Calculations on interstitial H in amorphous In-Ga-Zn oxide (In:Ga:Zn = 1:4:1) (charge -1, as a hydroxyl whose O is bonded to Ga at 2.00 Å, Zn at 2.00 Å, Zn at 2.12 Å, with the next O 1.8 Å from H) with r2SCAN meta-GGA (remark: a learned potential made the glass; this method's wavenumbers just missed their lab check) yield a harmonic O–H stretch wavenumber of 3396 cm⁻¹, an O–H bond length of 0.981 Å and a net Bader charge of H of 0.61 e.
With r2SCAN meta-GGA, we obtain for H at an interstitial site in amorphous In-Ga-Zn oxide (In:Ga:Zn = 2:2:1 at. ratio) (q = -1, H attached to an O that binds Ga at 2.06 Å, Zn at 2.09 Å and Zn at 2.10 Å, with the second-nearest O 1.74 Å from H) (remark: a learned potential made the glass; this method's wavenumbers just missed their lab check) a harmonic O–H stretch wavenumber of 3212 cm⁻¹, an O–H bond length of 0.992 Å and a net Bader charge of H of 0.62 e.
With r2SCAN meta-GGA, we obtain for interstitial H in amorphous Ga-Zn-O with an Ga/Zn atomic ratio of 2/1 (Q = -1, μ_3-hydroxo, r(Zn–O) = 2.03, 2.15 Å, r(Ga–O) = 2.04 Å, shortest r(H···O′) = 2.28 Å) (remark: a learned potential made the glass; this method's wavenumbers just missed their lab check) a harmonic O–H stretch wavenumber of 3685 cm⁻¹, an O–H bond length of 0.970 Å and a net Bader charge of H of 0.59 e.
With r2SCAN meta-GGA, we obtain for H at an interstitial site in amorphous In-Ga-Zn oxide (In:Ga:Zn = 1:3:2 at. ratio) (charge state -1, present as –OH, cation shell of O: Zn (2.06 Å), Ga (2.07 Å), In (2.50 Å), second O neighbor of H at 2.34 Å) (remark: a learned potential made the glass; this method's wavenumbers just missed their lab check) a harmonic O–H stretch wavenumber of 3658 cm⁻¹, an O–H bond length of 0.971 Å and a net Bader charge of H of 0.56 e.
Calculations on H at an interstitial site in amorphous In-Ga-Zn oxide (In:Ga:Zn = 1:1:2 at. ratio) (q = +1, O–H group with O–Zn = 1.93, 2.05, 2.06 Å and H···O = 1.81 Å to the next O) with r2SCAN meta-GGA (remark: a learned potential made the glass; this method's wavenumbers just missed their lab check) yield a harmonic O–H stretch wavenumber of 3342 cm⁻¹, an O–H bond length of 0.984 Å and a net Bader charge of H of 0.61 e.
Calculations on low-density a-InGaZnO₄ (5.24 g/cm³) with interstitial H (defect charge -1, hydroxyl bridging Ga and In via its O, with bonds of 2.02 and 2.18 Å respectively, H to next O 1.64 Å) with r2SCAN meta-GGA (remark: a learned potential made the glass; this method's wavenumbers just missed their lab check) yield a harmonic O–H stretch wavenumber of 2989 cm⁻¹, an O–H bond length of 1.002 Å and a net Bader charge of H of 0.62 e.
With r2SCAN meta-GGA, we obtain for interstitial H in amorphous In-Ga-Zn oxide (In:Ga:Zn = 2:1:2) (charge +1, as a hydroxyl whose O is bonded to Ga at 1.83 Å, In at 2.17 Å, with the next O 1.49 Å from H) (remark: a learned potential made the glass; this method's wavenumbers just missed their lab check) a harmonic O–H stretch wavenumber of 2331 cm⁻¹, an O–H bond length of 1.039 Å and a net Bader charge of H of 0.65 e.
Calculations on H at an interstitial site in amorphous In-Ga-Zn oxide (In:Ga:Zn = 3:1:1 at. ratio) (q = -1, O–H group with O–Zn = 2.12, 2.16 Å, O–In = 2.17 Å, H···O = 2.71 Å to the next O) with r2SCAN meta-GGA (remark: a learned potential made the glass; this method's wavenumbers just missed their lab check) yield a harmonic O–H stretch wavenumber of 3572 cm⁻¹, an O–H bond length of 0.973 Å and a net Bader charge of H of 0.54 e.
With r2SCAN meta-GGA, we obtain for interstitial H in amorphous In-Ga-Zn oxide (In:Ga:Zn = 2:1:3) (charge -1, as a hydroxyl whose O is bonded to Zn at 2.05 Å, Zn at 2.06 Å, In at 2.21 Å, with the next O 1.61 Å from H) (remark: a learned potential made the glass; this method's wavenumbers just missed their lab check) a harmonic O–H stretch wavenumber of 3195 cm⁻¹, an O–H bond length of 0.985 Å and a net Bader charge of H of 0.60 e.
Calculations on interstitial H in amorphous In-Zn-O with an In/Zn atomic ratio of 1/1 (q = -1, H attached to an O that binds Zn at 2.08 Å, In at 2.25 Å and In at 2.39 Å, with the second-nearest O 1.64 Å from H) with r2SCAN meta-GGA (remark: a learned potential made the glass; this method's wavenumbers just missed their lab check) yield a harmonic O–H stretch wavenumber of 2970 cm⁻¹, an O–H bond length of 1.002 Å and a net Bader charge of H of 0.60 e.
Calculations on interstitial H in amorphous In-Ga-Zn oxide (In:Ga:Zn = 1:1:4) (charge +1, as a hydroxyl whose O is bonded to Zn at 1.97 Å, Zn at 2.07 Å, Zn at 2.09 Å, with the next O 1.91 Å from H) with r2SCAN meta-GGA (remark: a learned potential made the glass; this method's wavenumbers just missed their lab check) yield a harmonic O–H stretch wavenumber of 3590 cm⁻¹, an O–H bond length of 0.970 Å and a net Bader charge of H of 0.58 e.
Calculations on H at an interstitial site in amorphous In-Ga-Zn oxide (In:Ga:Zn = 5:1:6 at. ratio) (q = +1, H attached to an O that binds Zn at 2.05 Å, In at 2.10 Å and In at 2.54 Å, with the second-nearest O 2.18 Å from H) with r2SCAN meta-GGA (remark: a learned potential made the glass; this method's wavenumbers just missed their lab check) yield a harmonic O–H stretch wavenumber of 3641 cm⁻¹, an O–H bond length of 0.971 Å and a net Bader charge of H of 0.57 e.
With r2SCAN meta-GGA, we obtain for interstitial H in amorphous In-Ga-O with an In/Ga atomic ratio of 1/5 (q = +1, O–H group with O–Ga = 2.02, 2.15 Å, O–In = 2.32 Å, H···O = 1.68 Å to the next O) (remark: a learned potential made the glass; this method's wavenumbers just missed their lab check) a harmonic O–H stretch wavenumber of 3214 cm⁻¹, an O–H bond length of 0.991 Å and a net Bader charge of H of 0.63 e.
With r2SCAN meta-GGA, we obtain for H at an interstitial site in amorphous In-Ga-Zn oxide (In:Ga:Zn = 1:3:6 at. ratio) (defect charge -1, hydroxyl bridging Zn and Ga via its O, with bonds of 2.01 and 2.06 Å respectively, H to next O 2.14 Å) (remark: a learned potential made the glass; this method's wavenumbers just missed their lab check) a harmonic O–H stretch wavenumber of 3696 cm⁻¹, an O–H bond length of 0.967 Å and a net Bader charge of H of 0.56 e.
Calculations on interstitial H in amorphous Ga2O3 (charge +1, as a hydroxyl whose O is bonded to Ga at 1.88 Å, Ga at 2.08 Å, with the next O 1.73 Å from H) with r2SCAN meta-GGA (remark: a learned potential made the glass; this method's wavenumbers just missed their lab check) yield a harmonic O–H stretch wavenumber of 3434 cm⁻¹, an O–H bond length of 0.977 Å and a net Bader charge of H of 0.60 e.
Calculations on interstitial H in amorphous In-Zn oxide (In:Zn = 5:1) (charge +1, as a hydroxyl whose O is bonded to Zn at 2.04 Å, In at 2.25 Å, In at 2.37 Å, with the next O 2.11 Å from H) with r2SCAN meta-GGA (remark: a learned potential made the glass; this method's wavenumbers just missed their lab check) yield a harmonic O–H stretch wavenumber of 3663 cm⁻¹, an O–H bond length of 0.969 Å and a net Bader charge of H of 0.55 e.